First-principles data

## Sc5ZrIn4 (space group P4/mmm)
r²SCAN results
formation energy from the elements: -0.45 eV per atom

## TaMo2S6 (space group Cm)
rVV10 results
formation energy from the elements: -1.03 eV per atom

## NaBH3 (space group P-1)
r²SCAN+D3(BJ) results
formation energy from the elements: -0.38 eV per atom

## LaSc2Al2 (space group P4/mbm)
r²SCAN results
formation energy from the elements: -0.37 eV per atom

## HfPt5Pb2 (space group I4/mmm)
r²SCAN results
formation energy from the elements: -0.30 eV per atom

## Hg3Zn2Te5 (space group I-4m2)
HSE06 results
formation energy from the elements: -0.41 eV per atom

## HfAgZn (space group P4/nmm)
GGA-PBEsol results
formation energy from the elements: -0.11 eV per atom

## Ti3ZnAl (space group Cmcm)
r²SCAN results
formation energy from the elements: -0.28 eV per atom

## Al5P3Sb2 (space group Imm2)
r²SCAN results
formation energy from the elements: -0.50 eV per atom

## Ni8Cu2Au (space group C2/m)
PET-OMat-S (machine-learned potential) results
formation energy from the elements: 0.05 eV per atom

## Zr2PdAl2 (space group P4/mbm)
HSE06 results
remark: doubtful: it includes the strain energy of another functional's geometry
formation energy from the elements: -0.75 eV per atom

## Zn3HgSe2Te2 (space group Amm2)
MACE-MPA-0 (machine-learned potential) results
formation energy from the elements: -0.47 eV per atom

## PtTa2S4Se2 (space group C2/m)
rVV10 results
formation energy from the elements: -0.86 eV per atom

## HfTaCN (space group P3m1)
PET-MAD-S 1.6 (machine-learned potential) results
formation energy from the elements: -1.24 eV per atom

## MgRhCuSn (space group F-43m)
r²SCAN+SOC results
remark: doubtful: it includes the strain energy of another functional's geometry
formation energy from the elements: -0.32 eV per atom

## Mg3ZnGe2Si2O12 (space group P1)
r²SCAN results
formation energy from the elements: -2.58 eV per atom

## In2Ir2O7 (space group Fd-3m)
LDA results
remark: doubtful: it includes the strain energy of another functional's geometry
formation energy from the elements: -1.50 eV per atom

## MnFeCoNi (space group I-4m2)
r²SCAN results
remark: doubtful: it includes the strain energy of another functional's geometry
formation energy from the elements: 0.12 eV per atom

## MgYAg (space group P-62m)
WC results
remark: doubtful: it includes the strain energy of another functional's geometry
formation energy from the elements: -0.31 eV per atom

## ZrSn2PtSe8 (space group C2)
HSE06 results
remark: doubtful: it includes the strain energy of another functional's geometry
formation energy from the elements: -0.66 eV per atom

## Sc3BiSe4S2 (space group P21/m)
SCAN results
remark: doubtful: it includes the strain energy of another functional's geometry
formation energy from the elements: -1.53 eV per atom

## HfZr5GaSb2 (space group Amm2)
optB86b-vdW results
remark: doubtful: it includes the strain energy of another functional's geometry
formation energy from the elements: -0.65 eV per atom

## NbAuSe2 (space group P63/mmc)
r²SCAN results
formation energy from the elements: -0.69 eV per atom

## Zr4Au4AlGa3 (space group P-43m)
r²SCAN+D3(BJ)-ATM results
formation energy from the elements: -0.65 eV per atom